{"formula": "LaTa(PO4)2(SO4)", "sg": "Cc", "xc": "r²SCAN", "electron band mass [mₑ]": 5.50}
{"formula": "NiPd3Pt12", "sg": "P4/mmm", "xc": "r²SCAN", "Ni magnetic moment [Bohr magnetons]": 1.11}
{"formula": "PtSe4", "sg": "P21/c", "xc": "r2SCAN+rVV10", "absorptive part of the interband relative permittivity at 3 eV": 16, "absorptive part of the interband relative permittivity at 5 eV": 5.9}
{"formula": "TlNi2S3", "sg": "P-3m1", "xc": "r²SCAN", "volume [A^3/atom]": 19.3}
{"formula": "Nb3Mo2Fe", "sg": "Cmmm", "xc": "r²SCAN", "Nb 4d contribution to N(EF) in states per eV per Nb atom": 0.46, "Mo 4d contribution to N(EF) in states per eV per Mo atom": 0.52, "Fe 3d contribution to N(EF) in states per eV per Fe atom": 0.66}
{"formula": "HfZrTiNiPd3As4", "sg": "Pm", "xc": "r²SCAN", "Hf 5d contribution to N(EF) in states per eV per Hf atom": 0.12, "Zr 4d contribution to N(EF) in states per eV per Zr atom": 0.14, "Ti 3d contribution to N(EF) in states per eV per Ti atom": 0.24, "Ni 3d contribution to N(EF) in states per eV per Ni atom": 0.10, "Pd 4d contribution to N(EF) in states per eV per Pd atom": 0.058, "As 4s contribution to N(EF) in states per eV per As atom": 0.003}
{"formula": "LiBa4Pa3S12", "sg": "Im-3m", "xc": "r2SCAN+rVV10", "Pa quadrupolar asymmetry parameter ηQ": 0.00}
{"formula": "MnCuAl2", "sg": "P4/mmm", "xc": "r²SCAN", "unscreened plasma frequency [eV]": 4.63, "root-mean-square Fermi velocity [×10⁵ m/s]": 6.01, "figure of merit ρ0λ [×10⁻¹⁶ Ω m²]": 14.5, "lowest free-carrier plasma energy [eV]": 4.46, "plasma frequency along the direction where it is highest [eV]": 4.71, "resistivity–mean free path product along the best axis [×10⁻¹⁶ Ω m²]": 14.3}
{"formula": "CoMn2FeN4", "sg": "I-4", "xc": "r²SCAN", "volume [A^3/atom]": 10.5}
{"formula": "CsPmSnS3", "sg": "P2_1/m", "xc": "r2SCAN+rVV10 shifted to the HSE06 gap", "refractive index at 589 nm nearly parallel to a*": 2.36, "index of refraction at 589 nm for light polarized 7° from the c-axis": 2.39, "index of refraction for b-polarized light (589 nm)": 3.07}
{"formula": "C9H6CoN8O2", "sg": "C2", "xc": "r2SCAN+rVV10 shifted to the HSE06 gap", "refractive index at 589 nm nearly parallel to a*": 1.70, "index of refraction for b-polarized light (589 nm)": 1.86, "index of refraction at 589 nm for light polarized 5° from the c-axis": 2.11}
{"formula": "Ba2AuGe", "sg": "P2_1/m", "xc": "r²SCAN", "mean Bader charge on barium atoms [e]": 1.20, "mean Bader charge on gold atoms [e]": -1.22, "mean Bader charge on germanium atoms [e]": -1.17}
{"formula": "In3AsSe3", "sg": "Cm", "xc": "r2SCAN+rVV10", "hole effective mass along the b axis [mₑ]": 0.33, "hole effective mass at 33° from the normal to the ab plane [mₑ]": 4.1, "effective mass of holes at 33° to the a-axis [mₑ]": 4.9}
{"formula": "ZrIr", "sg": "Pnma", "xc": "r²SCAN", "formation enthalpy [eV atom⁻¹]": -0.95}
{"formula": "Na3Al(BO3)2", "sg": "P-3m1", "xc": "r²SCAN", "Al 3p electron count per atom (filled states)": 0.8, "occupied Al 3p band centre relative to the VBM [eV]": -5.63, "B 2p electron count per atom (filled states)": 1.1, "occupied B 2p band centre relative to the VBM [eV]": -5.17, "O 2p electron count per atom (filled states)": 5.1, "occupied O 2p band centre relative to the VBM [eV]": -3.36}
{"formula": "SrHAsO4", "sg": "P2/c", "xc": "r²SCAN", "O 2p electron count per atom (filled states)": 5.0, "occupied O 2p band centre relative to the VBM [eV]": -2.30}
{"formula": "YCo3P2", "sg": "C2/m", "xc": "r²SCAN", "volume [A^3/atom]": 12.9}
{"formula": "Au2AgIn", "sg": "Pmmn", "xc": "r²SCAN", "absorptive part of the interband relative permittivity at 3 eV": 6.1, "absorptive part of the interband relative permittivity at 5 eV": 3.8}
{"formula": "Ca2CrMoO6", "sg": "P21/c", "xc": "r2SCAN+U", "Weiss temperature θW [K]": -100}
{"formula": "ErIrGa", "sg": "Pnma", "xc": "r²SCAN", "bulk modulus K [GPa]": 140}
{"formula": "C5H8O5", "sg": "C2", "xc": "r2SCAN+rVV10", "electron m* at 2° relative to the a–b plane normal [mₑ]": 5.0, "me* at 2° from a [mₑ]": 17, "b-axis electron effective mass [mₑ]": 18}
{"formula": "La2Co", "sg": "Pnma", "xc": "r²SCAN", "density of electronic states at εF [per eV per atom]": 0.84}
{"formula": "Sc3ZrNi2", "sg": "Pmc21", "xc": "r²SCAN", "single-crystal elastic constant C11 [GPa]": 134, "single-crystal elastic constant C12 [GPa]": 73.2, "single-crystal elastic constant C13 [GPa]": 63.4, "single-crystal elastic constant C22 [GPa]": 142, "single-crystal elastic constant C23 [GPa]": 73.7, "single-crystal elastic constant C33 [GPa]": 120}
{"formula": "SbSe", "sg": "Imm2", "xc": "r2SCAN+rVV10", "density of electronic states at εF [per eV per atom]": 0.035}
{"formula": "AgCuScSe3", "sg": "Cmcm", "xc": "r2SCAN+rVV10", "unscreened plasma frequency [eV]": 2.59, "root-mean-square Fermi velocity [×10⁵ m/s]": 3.15, "figure of merit ρ0λ [×10⁻¹⁶ Ω m²]": 24.3, "lowest free-carrier plasma energy [eV]": 1.31, "plasma frequency along the direction where it is highest [eV]": 3.43, "resistivity–mean free path product along the best axis [×10⁻¹⁶ Ω m²]": 13.7}
{"formula": "CaEu2Cu2O6", "sg": "C2/c", "xc": "r2SCAN+U", "CIE 1976 lightness": 44, "CIE 1976 a* coordinate": 1, "b*": -6, "CIELAB chroma": 6}
{"formula": "Ni5RhZn6", "sg": "Cmmm", "xc": "r²SCAN", "single-crystal elastic constant C11 [GPa]": 291, "single-crystal elastic constant C12 [GPa]": 64.9, "single-crystal elastic constant C13 [GPa]": 172, "single-crystal elastic constant C22 [GPa]": 292, "single-crystal elastic constant C23 [GPa]": 170, "single-crystal elastic constant C33 [GPa]": 174}
{"formula": "RbPaBi2", "sg": "R-3m", "xc": "r2SCAN+rVV10", "EFG tensor eigenvalue Vzz for Bi [×10²¹ V/m²]": 11.4, "Bi quadrupolar asymmetry parameter ηQ": 0.00, "unsigned quadrupole coupling constant (QCC) of Bi [MHz]": 117, "highest pure quadrupole resonance frequency of bismuth [MHz]": 19.4}
{"formula": "C4H2CoN2O5S", "sg": "P2_1", "xc": "r2SCAN+rVV10", "K/G": 2.13, "longitudinal wave velocity [km s⁻¹]": 4.77, "transverse sound velocity [km s⁻¹]": 2.56, "average elastic wave velocity vm [km s⁻¹]": 2.86, "Debye temperature (ΘD) [K]": 386, "minimal lattice thermal conductivity (k_min) [W/m·K]": 1.1}
{"formula": "Sr2ZnGa3", "sg": "Cm", "xc": "r²SCAN", "product of resistivity and electron mean free path along the least favourable axis [×10⁻¹⁶ Ω m²]": 33.5}
{"formula": "Sr3In2Ge4", "sg": "C2/m", "xc": "r²SCAN", "absorption cross section per unit volume of a small sphere in water from 400 to 700 nm [μm²/μm³]": 9.8, "absorption cross section per unit volume of a small sphere in water from 700 to 1350 nm [μm²/μm³]": 2.8}
{"formula": "hafnium oxysulfide", "sg": "P4/nmm", "xc": "r²SCAN", "shortest Hf–O bond length [Å]": 2.18, "shortest Hf–S bond length [Å]": 2.75}